DFT results

Compound & Case & Method & Remark & Threshold recoil energy [eV] & Ratio of the threshold recoil energy to the frozen-atom removal energy \\
\hline
amorphous HfO2 with 6.7 OH per nm², then modified (OH replaced by Cl: 1.7 per nm²) & recoil ejection of Cl from the surface, kick along the outward normal to the Cl atom, which has 2 Cl-Hf bonds to the surface and lies 2.32 Å below the highest atom, 1.19 nm² cell at 0 K & r2SCAN molecular dynamics & not checked against measurements; it probably comes clear as an ion, and the cost of making it neutral is counted; a learned potential made the glass & 6.75 & 1.17 \\